| compound | space group | case | functional | remark | result |
|---|---|---|---|---|---|
| InP | F-43m | Ga on In's site at the P core of the 90° Shockley partial, Burgers vector 1/6⟨112⟩, line along ⟨110⟩, glide plane (111), core structure: glide set, with the double-period reconstruction, one defect per 16.7 Å of line | HSE06 on r2SCAN geometries | the same calculation in r2SCAN missed its lab check in Si | defect–dislocation binding energy for q = 0, positive for attraction 0.19 eV |
| GaAs | F-43m | Si on Ga's site at the As core of the Frank partial of vacancy type, Burgers vector 1/3⟨111⟩, line along ⟨110⟩, fault plane (111), lowest core structure found, one defect per 16.0 Å of line | r2SCAN | this method missed its lab check in Si; includes the potential of a charged line, which depends on the cell | defect–dislocation interaction energy, attraction counted as positive, Fermi energy 0.09 eV above the valence band edge 0.41 eV; defect–dislocation interaction energy, attraction counted as positive, Fermi energy 0.85 eV above the valence band edge 0.85 eV |
| Si | Fd$\bar{3}$m, cubic | S_i at the core of the undissociated screw dislocation, Burgers vector 1/2⟨110⟩, line along ⟨110⟩, core structure: glide set, reconstructed with a double period, one defect per 15.4 Å of line | dielectric-dependent r2SCAN hybrid on r2SCAN geometries | the same calculation in r2SCAN missed its lab check | defect–dislocation binding energy for q = 0, positive for attraction 3.01 eV |
| SiC | P63mc | Cr on Si's site at the Si core of the basal 90° Shockley partial, 4H polytype, Burgers vector 1/3⟨1-100⟩, line along ⟨11-20⟩, glide plane (0001), core structure: glide set, with the single-period reconstruction, one defect per 12.3 Å of line | r2SCAN | this method missed its lab check in Si | defect–dislocation interaction energy, attraction counted as positive, Fermi energy 0.51 eV above the valence band edge 1.34 eV; defect–dislocation interaction energy, attraction counted as positive, Fermi energy 2.07 eV above the valence band edge 1.53 eV |
| GaP | F-43m | interstitial Cu at the Ga core of the 30° Shockley partial, Burgers vector 1/6⟨112⟩, line along ⟨110⟩, glide plane (111), core structure: glide set, with its core atoms paired along the line, one defect per 15.4 Å of line | HSE06 on r2SCAN geometries | the same calculation in r2SCAN missed its lab check in Si; includes the potential of a charged line, which depends on the cell | defect–dislocation binding energy for q = +1, positive for attraction 0.76 eV; defect–dislocation binding energy for q = -1, positive for attraction 1.37 eV |
| AlN | P63mc | Ti on Al's site at the threading mixed (a+c) dislocation, Burgers vector 1/3⟨11-23⟩, line along [0001], glide plane (1-100), lowest core structure found, one defect per 10.0 Å of line | HSE06 on r2SCAN geometries | the same calculation in r2SCAN missed its lab check in Si; may not be converged with the cell's size | defect–dislocation binding energy for q = +1, positive for attraction 1.00 eV; defect–dislocation binding energy for q = 0, positive for attraction 1.40 eV; defect–dislocation binding energy for q = -1, positive for attraction 2.77 eV |
| gallium antimonide (GaSb) | F$\bar{4}$3m, cubic | Ga-site Fe in the core of the 90° Ga-core Shockley partial, Burgers vector 1/6⟨112⟩, line along ⟨110⟩, glide plane (111), core structure: glide set, with the double-period reconstruction, one defect per 17.3 Å of line | dielectric-dependent r2SCAN hybrid on r2SCAN geometries | the same calculation in r2SCAN missed its lab check in Si; includes the potential of a charged line, which depends on the cell; an electronic state is unsure | defect–dislocation binding energy for q = -1, positive for attraction 0.10 eV |
| Ge | Fd$\bar{3}$m, cubic | germanium interstitial at the 90° Shockley partial, Burgers vector 1/6⟨112⟩, line along ⟨110⟩, glide plane (111), core structure: glide set, with the single-period reconstruction, one defect per 16.1 Å of line | r2SCAN | this method missed its lab check in Si; may include the metastable core's own relaxation | defect–dislocation binding energy for q = 0, positive for attraction 2.31 eV |
| gallium nitride (GaN) | P6$_3$mc, hexagonal | O interstitial at a threading edge dislocation, Burgers vector 1/3⟨11-20⟩, line along [0001], glide plane (1-100), core structure: 8 ring, one defect per 10.4 Å of line | HSE06 on r2SCAN geometries | the same calculation in r2SCAN missed its lab check in Si; the clean core has a lower form, which was corrected for; the core shifts or is rebuilt, so it depends on the defects' spacing | defect–dislocation interaction energy, attraction counted as positive, Fermi energy 0.65 eV above the valence band edge 3.97 eV; defect–dislocation interaction energy, attraction counted as positive, Fermi energy 2.84 eV above the valence band edge 4.82 eV |
| Nb | Im$\bar{3}$m, cubic | C interstitial at the 1/2⟨111⟩ edge dislocation, dislocation with b = 1/2⟨111⟩ lying along ⟨112⟩ in the (110) slip plane, defect–image distance 8.0 Å along the line | r2SCAN on PBEsol geometries | this method missed its lab check in other metals | E$_b$ to the dislocation, positive if attractive 0.34 eV |